With HSE, we obtain for substitutional F on the O site (FO) in CsCdP$_{3}$O$_{9}$ in Pnma, orthorhombic (4c position, (x, y, z) = (0.36, 0.25, 0.57)) a transition level above valence band (+1/-1) of 4.26 eV and a transition level below conduction band (+1/-1) of 2.16 eV. Calculations on a neutral Pd vacancy (VPd) in L12 PdCu$_{3}$ in Pm$\bar{3}$m, cubic (in the palladium-rich limit) with r²SCAN yield a unrelaxed formation energy of 1.94 eV and a change of net moment of 0.0 μB. With r2SCAN with HSE06 band edges, we obtain for an O vacancy (VO) in Ba$_{2}$CaWO$_{6}$ in I4/m, tetragonal (at (0, 0, 0.27) on a 4e lattice site) (remark: further charges may be stable) a unpaired electrons (charge +2) of 0.00, a unpaired electrons (charge +1) of 1 and a unpaired electrons (charge 0) of 0.00. With RPA+ on r2SCAN's orbitals, we obtain for Mg migration by the vacancy mechanism in Al2O3 (corundum, on Al's site, paired with a vacancy of Al, charge -4) (remark: 1 of the search's elastic bands or relaxations gave no result, which could hide a lower path; The guest and the vacancy have formal charges of one sign, so they may repel, and be kept together only by the definition; this method missed its lab check) a migration barrier (within the (0 0 1) plane) of 2.62 eV. Calculations on an Y vacancy (VY) in YTa$_{3}$O$_{9}$ in P2$_{1}$/m, monoclinic with r2SCAN with HSE06 band edges (remark: By its imaginary polar vibration the perfect crystal would distort at 0 K, and these numbers are for the undistorted form) yield a zero phonon line (electron capture at charge +1) of 3.41 eV, a relaxation energy (electron capture at charge +1) of 1.75 eV, a mean phonon energy (electron capture at charge +1) of 83 meV, a classical barrier to nonradiative capture (electron capture at charge +1) of 0.39 eV, an emission peak if radiative (electron capture at charge +1) of 1.65 eV and an emission width at 300 K (electron capture at charge +1) of 0.94 eV. With r²SCAN, we obtain for a (11$\bar{1}$) slab of two-layer pseudowollastonite (CaSiO$_{3}$) (O-terminated, with SiO, O and Ca beneath) a surface energy of 0.91 J/m². Calculations on the (010) surface of Bi4Ti3O12 in Pc (ending in O over 3 O, from the bulk band edges) with r²SCAN yield an ionization energy of 6.59 eV. Calculations on the Ba$_{3}$GeO$_{5}$ (100) surface in I4/mcm, tetragonal (Ba-terminated, with 2 O beneath) with r²SCAN yield an outer atoms move out from slab middle (Ba) of -0.35 Å.